{"compound": "initially bare Cu(110), after adsorbing 11.2 I per nm²", "system": "0.72 nm² cell", "method": "r2SCAN+rVV10", "remark": "a rebuilt layer, which a real surface needn't reach; from a provisional projection", "average ICOHP per intact Cu–Cu back bond before the surface is modified, for a lifted surface Cu that goes on to bind 3 added I [eV]": -1.03, "ICOHP_avg of the unbroken back bonds to Cu following modification (raised surface Cu bearing 3 added I) [eV]": -0.79}